Simulation summary

Formula	Space group	System	Method	Result
ZrVP	Pnma	-	r2SCAN	shear modulus of elasticity 115 GPa; E 286 GPa
CaCo₂Si₂	I4/mmm	-	phonons alone in r2SCAN, at 300 K	electron λ_mfp (300 K, r2SCAN, any SOC correction applied) 14.7 nm; intrinsic (phonon-limited) resistivity ρe-ph at room temperature (r²SCAN plus SOC correction, if any) 11.53 μΩ cm
SrSc₂Te₄	Pnma	-	G0W0 with spin-orbit coupling	theoretical energy band gap 1.30 eV
Cr₂Ta₂O₁₁	R3̄m	gap: G0W0, wavelength: 193, thickness: 500	an independent-particle absorption spectrum (r2SCAN, shifted to G0W0's gap)	theoretical blueshift of the optical absorption onset from the electronic band gap 0.09 eV; optical constant n at 193 nm 1.91; Δn(193 nm) 0.107
MnFeSi	P3̄m1	-	r2SCAN	ΔEf -0.27 eV atom⁻¹
BaAg₂MnV₂O₈	P3̄	(011̄2) surface	r2SCAN+U	IP 5.77 eV
La11Mg9Co4	Cmmm	-	r2SCAN	cell volume per atom 28.4 Å³ per atom
K3LiIrO4	C2/c	(010) surface	r2SCAN	surface formation energy 0.34 J m-2